DFT results

When GaIn2Sc3N6 [P3m1] (strained +3.38% in shear between [1-100] and [0001]) is calculated with evGW@r2SCAN, the calculated bandgap energy is 2.33 eV.

When AuRbClF2 [C2/m] is calculated with SCAN, the calculated bandgap energy is 1.62 eV.

We ran r2SCAN on V3ScN4 [Cmmm] and found that its E_form is -1.39 eV/atom.

We ran PBEsol on ScPtPdIn [F-43m] and found that its V/N is 17.1 Å3/atom.

We ran PBEsol on ZrMoC [P31m] (remark: doubtful) and found that its room-temperature resistivity is 99.9 micro-ohm cm.

When ZrSn2Se6 [R-3] (-1.2% isotropic strain within the (0001) plane) is calculated with r2SCAN+D3(BJ), the E_strained − E_unstrained is 2.843 meV/atom and the average in-plane normal stress (+ tensile, − compressive) is -1.483 GPa.

When Sc2MnO [R3m] is calculated with r2SCAN+SOC, the N(E) within ~0.2 eV of E_F is 0.591 states/eV per atom, the maximum local spin moment is 3.704 μ_B and the maximum absolute local orbital moment is 0.002 μ_B.

When SnSi3Ge4 [P3m1] is calculated with r2SCAN (remark: metallic, and in good metals electrons carry most of the heat; the lattice part leaves out scattering by electrons, so may be too high), the softest optical mode frequency at q = 0 (negative if unstable) is 49.26 cm-1, the average lattice thermal conductivity at 300 K is 33.11 W/(m·K), the lattice contribution to the thermal conductivity normal to the c axis at 300 K is 40.13 W/(m·K), the c-axis lattice thermal conductivity at 300 K is 19.07 W/(m·K) and the orientation-averaged phonon thermal conductivity at 300 K for isotopically pure material is 37.79 W/(m·K).

We ran r2SCAN on Cs3F2Cl [P-3m1] and found that its cell length a is 4.438 Å, its unit-cell parameter c is 11.10 Å, its density is 4.144 g cm⁻³ and its average nearest-neighbor distance ⟨d_NN⟩ is 3.106 Å.

We ran PET-MAD-S 1.6 (machine-learned potential) on AuRbH2 [R-3m] (remark: doubtful: it relaxed to a cell whose proportions differ from the given one's by over 8%) and found that its E_form is -0.24 eV/atom.

When K2HSeI [P21/m] is calculated with r2SCAN, the calculated bandgap energy is 3.67 eV.

We ran PET-OMAD-S (machine-learned potential) on AlGa2In2P5 [I-4m2] and found that its Voigt–Reuss–Hill shear modulus is 35.84 GPa, its Young's modulus E in the Hill approximation is 92.43 GPa, its c11 is 130.2 GPa, its c12 is 32.90 GPa, its c13 is 56.59 GPa and its c33 is 105.6 GPa.

We ran rVV10 on CdMgO2 [R3m] (remark: doubtful) and found that its hole effective mass (harmonic mean over directions) is 0.535 m_e.

When ZnMg3O4 [P4/mmm] is calculated with HSE06 (remark: doubtful: it includes the strain energy of another functional's geometry), the structural energy difference relative to the Pm-3m form is 1.38 meV/atom.

We ran WC on YPdZn [Cmcm] (remark: doubtful: it includes the strain energy of another functional's geometry) and found that its E_form is -0.74 eV/atom.

When NbScSr2O6 [C2/m] is calculated with PBEsol, the V/N is 12.9 Å3/atom.

We ran HSEsol on SnCoCuAu [P3m1] and found that its elastic-constant Debye temperature T_D is 188.0 K.

When Fe4ZrMg [F-43m] is calculated with EAM (force field) (remark: without LO-TO splitting), the highest Γ-point phonon frequency is 376 cm-1.

When H5NCl2 [Imm2] is calculated with PBEsol+D3(BJ), the E_form is -0.85 eV/atom.

When Mo2TiS5Se [P3m1] is calculated with GFN1-xTB (tight binding) (remark: doubtful: it relaxed to a cell whose proportions differ from the given one's by over 8%), the c33 is 77.62 GPa, the c44 is 6.37 GPa and the Hill-averaged Poisson ratio is 0.316.

When Zn3Li [P6_3/mmc] is calculated with HSE12s, the calculated bandgap energy is 0.00 eV.

When GeF4 [I-43m] (pressurized to 6 GPa) is calculated with HSE06+D3 (remark: doubtful: two programs disagree under rVV10), the ΔV/V is -24.18 %.

When SnCa4P [P4/mmm] is calculated with r2SCAN, the E_form is -0.88 eV/atom.

When Pt2ZrSe3Te3 [P3m1] is calculated with r2SCAN+D3(BJ), the E_form is -0.62 eV/atom.

We ran PBEsol on GaInAg2SeTe3 [P1] and found that its E_form is -0.26 eV/atom.

We ran MS-PBEl on PtIrSi [F-43m] and found that its V/N is 14.8 Å3/atom.

When LaBa3 [Cmmm] is calculated with PBEsol (remark: doubtful: it relaxed to a cell whose proportions differ from the given one's by over 8%), the softest optical mode frequency at q = 0 (negative if unstable) is 32.45 cm-1.

We ran r2SCAN on Ca2BaSe2S [Imm2] and found that its density is 3.921 g cm⁻³, its average nearest-neighbor distance ⟨d_NN⟩ is 2.946 Å, its mean bond length at the S site for 6-fold coordination is 3.033 Å and its mean bond length at the Se site for 6-fold coordination is 3.084 Å.

When ZrTi2C [C2/m] is calculated with HSE06, the elastic-constant Debye temperature T_D is 410.4 K.

We ran r2SCAN on PtCu2Ni3 [C2/m] and found that its density is 11.74 g cm⁻³, its average nearest-neighbor distance ⟨d_NN⟩ is 2.539 Å, its cell length a is 4.414 Å, its unit cell dimension b is 7.656 Å, its unit-cell parameter c is 4.414 Å and its cell angle beta (conventional cell) is 109.1 degrees.

When FeTlS2 [C2/m] is calculated with MS0 (remark: not the ground state; doubtful), the E_form is -0.22 eV/atom.

When Fe4Ag5 [I4/mmm] (on the lattice of Fe4Pt5) is calculated with PBEsol+DMFT, the maximum dynamically screened moment of a d shell in the paramagnetic state is 2.315 μ_B and the largest equal-time local magnetic moment of any d shell is 2.620 μ_B.